First-principles data

| Crystal | Case | Functional | Remark | H_rel (298 K, separated reactants as zero) [kJ mol⁻¹] |
|---|---|---|---|---|
| exit-channel complex of the gas-phase TaHCl4 + AlH3 → TaH2Cl3 + AlH2Cl ligand exchange | spin multiplicity 1 | r²SCAN-D4//ωB97X-D3(BJ) | not checked against measurements | -157.0 |